First-principles data

| Formula | Symmetry | System | Theory | Remark | Result |
|---|---|---|---|---|---|
| ScAl | Pm-3m | solute Cu atoms, chemical-potential range limited by precipitation of the pure elements or by vacancies forming spontaneously, without other compounds as competing phases | r2SCAN | this method missed its lab check; this route is in doubt | Q (V_Al mechanism, equilibrium, Sc-rich, from the most stable site) 3.15 eV; activation energy for Al-vacancy-mediated diffusion at equilibrium under Al-rich conditions, referenced to the most stable site 4.66 eV |
| Ni2Al3 | P-3m1 | dissolved Ta, rich limits set by the pure elements or spontaneous vacancies, ignoring other compounds | RPBE on r²SCAN geometries | the same calculation in r2SCAN missed its lab check | Q (V_Al mechanism, equilibrium, Ni-rich, from the most stable site) 2.44 eV; activation energy for Al-vacancy-mediated diffusion at equilibrium under Al-rich conditions, referenced to the most stable site 3.43 eV |
| AuAl2 | Fm-3m | solute Y atoms, chemical-potential range limited by precipitation of the pure elements or by vacancies forming spontaneously, without other compounds as competing phases | r2SCAN | this method missed its lab check; may not be converged with the cell's size; this route is in doubt | Q (V_Al mechanism, equilibrium, Au-rich, from the most stable site) 1.68 eV; activation energy for Al-vacancy-mediated diffusion at equilibrium under Al-rich conditions, referenced to the most stable site 2.41 eV |
| NbAl3 | I4/mmm | solute Pt atoms, chemical-potential range limited by precipitation of the pure elements or by vacancies forming spontaneously, without other compounds as competing phases | optB86b-vdW on r²SCAN geometries | the same calculation in r2SCAN missed its lab check | Q (V_Al mechanism, equilibrium, Nb-rich, from the most stable site) 3.89 eV; activation energy for Al-vacancy-mediated diffusion at equilibrium under Al-rich conditions, referenced to the most stable site 5.13 eV |